DFT results

[r2SCAN] Ru lattice diffusion in bcc Mo (remark: this method missed its lab check): energy of Ru in the substitutional position above its ground-state configuration there = 0.00 eV, energy difference between the substitutional Ru–vacancy pair on Mo sites and the most stable state of Ru there = 2.68 eV